Computed values

triclinic CsC4N3 in P-1; AM05; E_form: 0.2 eV per atom
tetragonal ZrPbO4 in I41/a; DFT (LDA) (remark: doubtful: it includes the strain energy of another functional's geometry); E_form: -2.6 eV per atom
tetragonal ScHf2Ir3 in P4/mmm; AM05; E_form: -0.9 eV per atom
triclinic As4Te3SeCl4 in P1; rVV10; E_form: -0.4 eV per atom